GaAl<sub>5</sub>N<sub>6</sub> (P31m, trigonal), under biaxial strain of -1% in the (11-20) plane; mBJ; calculated electronic band gap: 4.85 eV
BaAl2HfO6 (P4/mmm); GW (G0W0@PBE); calculated electronic band gap: 3.46 eV
MnFe (P4/mmm, tetragonal); DFT (PBEsol) (remark: doubtful); near-Fermi-level density of states (DOS, window half-width ≈ 0.2 eV): 1.460 states/eV per atom; mean Fermi velocity ⟨v<sub>F</sub>⟩: 3.315 10⁵ m/s; polarization-averaged intraband plasma energy: 7.052 eV; Drude plasma frequency for light polarized in the basal plane: 7.059 eV; Drude plasma frequency for light polarized along c: 7.037 eV; ⟨ρλ⟩ (orientational average): 4.292 10⁻¹⁶ Ω m²
ZrSi<sub>2</sub>GeO<sub>8</sub> (P-1, triclinic); mBJ; calculated lowest direct band-gap energy E<sub>dir</sub>: 4.160 eV
ordered CdS<sub>0.5</sub>Te<sub>0.5</sub> (P-4m2, tetragonal); DFT (PBE); volume: 31.0 Å3/atom
GeSSe (P2/m, monoclinic); PBE+D3(BJ); near-Fermi-level density of states (DOS, window half-width ≈ 0.2 eV): 0.129 states/eV per atom; G<sub>Hill</sub>: 22.98 GPa; aggregate Young's modulus Y (VRH): 57.80 GPa; ν (Hill average): 0.258
ordered Si<sub>0.5</sub>Ge<sub>0.5</sub> (Imm2, orthorhombic), under biaxial strain of -2.25% in the (100) plane; DFT (PBEsol); first-shell Ge bond distance (max.): 2.423 Å; strain component in the direction normal to (100): 1.270 %
Fe7Co4Mn3 (P4/mmm); PET-OMat-S (machine-learned potential); volume: 11.3 Å3/atom